Compound, Space group, Method, Formation energy [eV/atom]
Cs3CrN3, #12, DFT-r2SCAN, -0.37
Nb2BeB2, #127, DFT-r2SCAN, -0.54
RbAgZnTe2, #14, r2SCAN+rVV10, -0.66
HfZrO2Se2, R3m, DFT-r2SCAN, -2.60